With HSE06 on r²SCAN geometries, we obtain for an O atom (bonded to 2 In and 1 Zn; 3.40 Å from the defect) at interstitial H (charge +1; as a hydroxyl; nearest metals Zn at 2.3 Å, Ga at 2.4 Å, Zn at 2.7 Å, In at 2.8 Å and Ga at 2.9 Å) in amorphous In-Ga-Zn oxide (In:Ga:Zn = 3:1:2) (remark: such values missed their lab check; a learned potential made the glass) a quadrupole coupling C_Q of ¹⁷O of 5.39 MHz.

With LC-ωPBE-D3(BJ)/SMD//B3LYP-D4, we obtain for the aqueous oxidation of the Si-Si bond of SiF-Si under the dimer of a nine-atom cage cut from Si(100) and capped with H (a cluster model of silicon) by HO2⁻ (microsolvated by 3 additional H2O, c(etchant) = 1 mol/L, oxidation in multiple steps) (remark: this method missed its lab check; the change with temperature is unreliable) a log10 of the Eyring rate per bond in s⁻¹ (80 °C, 1 mol/L of etchant) of 7.2.

Calculations on a Ga vacancy near the interface of Al2O3 on GaN(0001) (6.1 Å into the GaN from interface 1, the Ga face, (0001), of GaN against Al2O3, at a site bonded to 4 N) with TASK (remark: one site in one model; a metastable level in HSE06; the defect moves or rebonds away from this site; not converged with the cell's size; a broken-symmetry spin state; the same calculation in HSE06 missed its lab check) yield a transition level above valence band of GaN (+2/+1) of 0.29 eV.

Calculations on wurtzite-type Ga₀.₇₅Sc₀.₂₅N with aluminum substituted on 33.3% of the cation sites (zero external stress, random alloy modelled by one Ga₂₀Al₁₆Sc₁₂N₄₈ SQS, no domain walls) with r²SCAN (remark: not checked against measurements) yield a piezoelectric constant e33 of 1.75 C/m², a piezoelectric constant e31 of -0.57 C/m², a piezoelectric constant e15 of -0.26 C/m² and a piezoelectric constant e31,f of a clamped film of -1.37 C/m².